DFT results

AuAg (No. 123) by EAM (force field) -> volume 17 Å³ per atom